Calculated properties

amorphous SiO2 with 4.1 OH/nm², reaction [C2H3O2]* + Hf(MeCp)2Me(OMe) → Me* + [C2H3O2]Hf(MeCp)2(OMe) (Hf(MeCp)2Me(OMe) = methoxo(methyl)bis(methylcyclopentadienyl)hafnium) at a full inhibitor layer of acetic acid (bound by AcOH + OH* → C2H3O2* + H2O; 3.4 per nm²), less one molecule per cell,, 1.45 nm² slab cell, gas phase at 10 Pa
functional: transition-state theory on optB88-vdW//r²SCAN+rVV10
remark: not checked against measurements; an unconfirmed saddle; one patch of a glass that a learned potential made; the separated products may be too high; the slab has a lower form; with estimated vibrations
lg(r_net / s⁻¹) per site, competing pathways excluded, T = 150 °C: -12.2
lg(r_net / s⁻¹) per site, competing pathways excluded, T = 250 °C: -10.1
lg(r_net / s⁻¹) per site, competing pathways excluded, T = 350 °C: -8.7